DFT-PBEsol predicts that fluorine at the Σ9 (221)[1-10] symmetric tilt grain boundary in fcc iridium (Γ = 1/0.89 atoms/nm²) (remark: the same calculation in r2SCAN missed its lab check) has a lowest segregation energy, referenced to a substitutional site in bulk Ir (negative values favour segregation) of -1.73 eV. DFT-r2SCAN predicts that Th at the coincidence interface of Ir(111) with Ti-terminated TiN(111) (substituting on the most compressed Ir site, one solute atom per 1.02 nm², matched at 16:13 surface cells, rotated by 13.9°, TiN strained by 0.8% and 0.8%) (remark: not checked against measurements; an idealized interface, with no sites tried inside the TiN) has a segregation energy ΔE_seg from a bulk Ir substitutional site (negative if bound) of -0.01 eV.